an optimally tuned hybrid (PBE-based) predicts that BaS2O7 in P1 has a tuned fraction of short-range exact exchange of 42.7 % and a WF spread Ω for the orbital used to tune the hybrid of 2.73 Å². r2SCAN gives Tl2HfCl6 in Fm-3m a net magnetization of 0.0 μ_B/atom. r²SCAN+rVV10 gives Cs2CuHg2O4 in P2/m a net magnetization of 0.0 μ_B/atom. r2SCAN gives CeAl2Si2 in P-3m1 a volume per atom of 21 A^3/atom. r2SCAN gives K2Cd(N3)4 in C2 an enthalpy of formation of 0.1 eV/atom. r²SCAN+rVV10 gives LuNpSe4 in Pmma a volume per atom of 24 A^3/atom. r2SCAN predicts that Cs2AlH2(BH4) in Cmcm has a calculated energy band gap of 1.0 eV. r2SCAN predicts that LuAu2Sn in Fm-3m has a net magnetization of 0.0 μ_B/atom. r2SCAN gives Hf(AsO4)Cl in C2/m an enthalpy of formation of -2.3 eV/atom. HSE06 predicts that Ca3Ge2P4 in P21/c has a calculated lowest direct bandgap of 1.43 eV. r2SCAN predicts that Os3Ir2Cu3 in P-6m2 has an energy relative to the most stable decomposition products of 74 meV atom⁻¹, a cohesion energy of 6.22 eV/atom and a total density of states (TDOS) at EF of 0.69 per eV per atom. rev-vdW-DF2 gives rhombohedral WS2 an enthalpy of formation of -0.9 eV/atom. Experimentally, WS2 (C7, P63/mmc) has a formation enthalpy of -259.4 kJ/mol, or -0.8962 eV/atom (298.15 K). PBE predicts that NaB2F7 in C2/c has a D_calc of 1.89 g/cm³, an energy relative to the most stable decomposition products of 1 meV atom⁻¹ and a cohesion energy of 5.07 eV/atom. r²SCAN+U predicts that Tl2Fe2Cr2O11 in R3m has a calculated energy band gap of 0.7 eV. vdW-DF-cx predicts that rock-salt TlBr has a net magnetization of 0.0 μ_B/atom. r²SCAN+rVV10 predicts that KTaWN4 in I-4 has a compression modulus of 34 GPa. r2SCAN gives InCrSe2 in P63/mmc a volume per atom of 23 A^3/atom. r²SCAN+U predicts that CrReO4F2 in P1 has an enthalpy of formation of -2.2 eV/atom. HSE06 gives CsSnI2Cl in P4/mmm a calculated lowest direct bandgap of 0.68 eV. r2SCAN gives Y3Pt5Al6 in Immm a volume per atom of 18 A^3/atom. r²SCAN+rVV10 gives Li2FeS2 in P3m1 a D_calc of 2.78 g/cm³, an energy relative to the most stable decomposition products of 64 meV atom⁻¹ and a cohesion energy of 3.92 eV/atom. r2SCAN gives Sr2CrRuO6 in R-3 a volume per atom of 12 A^3/atom. r2SCAN predicts that Si3CON2 in Pmc21 has a calculated lowest direct bandgap of 4.64 eV. r²SCAN+U predicts that CaCr2F10 in C2 has a max. atomic moment of 1.56 μB, a saturation magnetic polarisation Js of 0.00 T and an energy of the lowest non-ferromagnetic order relative to the ferromagnetic state of -5 meV per magnetic atom.